Computed values

diamond cubic silicon (space group Fd-3m), pair made of a Zn substitutional and H at an interstitial site, charge 0, spin 1/2, about C1 symmetry, nucleus: Si with 4 Si at 2.36 to 2.37 Å, 7.77 Å from the atom with the most spin; PBEsol on HSE06 geometries (remark: probably depends on the cell's size; the isotropic part lacks core polarization); isotropic ²⁹Si hyperfine parameter A_iso -5.95 MHz; ²⁹Si anisotropic HFCC A_aniso (A∥ = A_iso + 2A_aniso) -2.96 MHz
β-silicon nitride, C at an interstitial site, charge +1, spin 1/2, about C1 symmetry, nucleus: Si with 4 N at 1.70 to 1.74 Å, 2.42 Å from the atom with the most spin; DD-PBE0 on HSE06 geometries (remark: the isotropic part lacks core polarization); isotropic ²⁹Si hyperfine parameter A_iso -62.9 MHz; ²⁹Si anisotropic HFCC A_aniso (A∥ = A_iso + 2A_aniso) -3.63 MHz
4H-silicon carbide (space group P63mc), Mn at the Si position, 4H polytype, charge -1, spin 2, on the quasi-cubic site of Si, about Cs symmetry, nucleus: Si with 4 C at 1.87 to 1.90 Å, 3.05 Å from the atom with the most spin; PBEsol on HSE06 geometries (remark: the isotropic part lacks core polarization); isotropic ²⁹Si hyperfine parameter A_iso -7.21 MHz; ²⁹Si anisotropic HFCC A_aniso (A∥ = A_iso + 2A_aniso) -0.80 MHz
alpha-quartz silicon dioxide, As at the Si position, charge 0, spin 1/2, about C2 symmetry, nucleus: Si with 4 O at 1.61 to 1.62 Å, 4.73 Å from the atom with the most spin, mean of 2 alike; HSE06 (remark: this charge is never the stable one; the isotropic part lacks core polarization); isotropic ²⁹Si hyperfine parameter A_iso 0.41 MHz; ²⁹Si anisotropic HFCC A_aniso (A∥ = A_iso + 2A_aniso) -0.14 MHz